With DFT-r2SCAN, we obtain for hexagonal IrFe3Ti2 (space group P63/mmc, #194) a 400–700 nm absorption cross section per volume of a sphere in water in the small-particle limit of 12 μm²/μm³ and a 700–1350 nm absorption cross section per volume of a sphere in water in the small-particle limit of 3.7 μm²/μm³. With r²SCAN+rVV10, we obtain for monoclinic AuSb2S2 (space group P21/m, #11) a 400–700 nm absorption cross section per volume of a sphere in water in the small-particle limit of 9.8 μm²/μm³ and a 700–1350 nm absorption cross section per volume of a sphere in water in the small-particle limit of 2.9 μm²/μm³. Calculations on Nb4Pd4Pt3 (space group C2/m) with DFT-r2SCAN yield a 400–700 nm absorption cross section per volume of a sphere in water in the small-particle limit of 11 μm²/μm³ and a 700–1350 nm absorption cross section per volume of a sphere in water in the small-particle limit of 4.0 μm²/μm³. Calculations on tetragonal Pt4Sr2Si2As (space group I-4m2, #119) with DFT-r2SCAN yield a 400–700 nm absorption cross section per volume of a sphere in water in the small-particle limit of 21 μm²/μm³ and a 700–1350 nm absorption cross section per volume of a sphere in water in the small-particle limit of 6.5 μm²/μm³. With DFT-r2SCAN, we obtain for monoclinic Y6CSe5 (space group C2/m, #12) a 400–700 nm absorption cross section per volume of a sphere in water in the small-particle limit of 20 μm²/μm³ and a 700–1350 nm absorption cross section per volume of a sphere in water in the small-particle limit of 19 μm²/μm³. With DFT-r2SCAN, we obtain for monoclinic Pd7Ca3Si4 (space group C2/m, #12) a 400–700 nm absorption cross section per volume of a sphere in water in the small-particle limit of 22 μm²/μm³ and a 700–1350 nm absorption cross section per volume of a sphere in water in the small-particle limit of 5.5 μm²/μm³. Calculations on orthorhombic Zr2ScY (space group Amm2, #38) with DFT-r2SCAN yield a 400–700 nm absorption cross section per volume of a sphere in water in the small-particle limit of 13 μm²/μm³ and a 700–1350 nm absorption cross section per volume of a sphere in water in the small-particle limit of 4.2 μm²/μm³. With DFT-r2SCAN, we obtain for tetragonal Ni4CaSbAs2 (space group P4/mmm, #123) a 400–700 nm absorption cross section per volume of a sphere in water in the small-particle limit of 22 μm²/μm³ and a 700–1350 nm absorption cross section per volume of a sphere in water in the small-particle limit of 8.5 μm²/μm³.